Calculated properties

pristine Ni(111), surface Ni atom (bonded to H and 9 Ni; level with the adsorbate-free surface's top heavy atom; one of 2 alike) beside the adsorbed product of the step NH3 → NH2* + H* (NH3 dissociates at a bond to H), coverage 1.20 per nm² by r2SCAN ΔSCF on r2SCAN+rVV10 geometries (remark: its calibration, in a metal, may not carry over; the product may have lower forms; about the mean of a spin-split line) -> Ni 2p3/2 binding energy (referenced to the Fermi level, calibrated to one measured line) 851.91 eV
OH-terminated α-cristobalite SiO2(101) bearing 4.9 single Si–OH groups per square nanometer, Ni atom (in C5H5Ni; bonded to 5 C, and to O of the surface) of the adsorbed product of the step O-H* + NiCp2 → O-Ni(C5H5)* + CpH, coverage 0.61 per nm² by PBEsol ΔSCF on r2SCAN+rVV10 geometries (remark: its lab check passed, but had no case like this; its calibration, in a metal, may not carry over; the product may have lower forms; less sure, as electrons probably drifted into a level that the hole pulls down; about the mean of a spin-split line; functionals disagree widely; less sure for a transition metal in a compound) -> Ni 2p3/2 core-level binding energy (CLBE, from the surface's pre-adsorption vacuum level, aligned to one measured peak) 860.25 eV